Computed values

Within r2SCAN, Cu2Mg(PO4)2 (space group P1) (at 600 K) is found to have a 50% thermal conductivity accumulation frequency at 100 nm grain size of 75 1/cm and a 90% thermal conductivity accumulation frequency at 100 nm grain size of 232 1/cm. Within r2SCAN+U, Ba2FeO4 (space group P21/c) is found to have a calculated energy gap of 1.2 eV.